r²SCAN predicts that In2HgS4 thiospinel (temperature: 300) has a largest principal value of the r2SCAN BTE lattice thermal conductivity tensor at 300 K of 1.59 W/m-K, a worst-direction phonon thermal conductivity kph at 300 K (Boltzmann transport, r2SCAN) of 1.59 W/m-K, a ratio of maximum to minimum directional lattice thermal conductivity at 300 K from the Boltzmann transport equation with the r2SCAN functional of 1.00, a κL (avg., isotopically pure, 300 K, r2SCAN-BTE) of 1.59 W/m-K, a ⟨Γ/ω⟩ (phonon BTE, r2SCAN, 300 K) of 3.8 % and a proportion of κL due to wave-like phonon tunnelling at 300 K (Boltzmann equation, r2SCAN) of 17 %.
r2SCAN+rVV10 predicts that MgBaNa2P (P4/nmm) has a net magnetic moment μ of 0.00 Bohr magnetons per atom.
r²SCAN gives NaSH·H2O (Cc) a ρ of 1.39 g cm⁻³, a signed distance to the hull of all other phases (positive above) of -2 meV/atom and a cohesive energy Ec of 3.24 eV/atom.
r2SCAN+rVV10 predicts that SnGe2Te3 (P3m1) has a static relative permittivity of 121.6.